Simulation summary

compound & space group & method & remark & directionally averaged hole effective mass (harmonic mean) [mₑ] \\
\hline
BaSrBi4O8 & Cm & r2SCAN+D3(BJ) & doubtful & 1.865 \\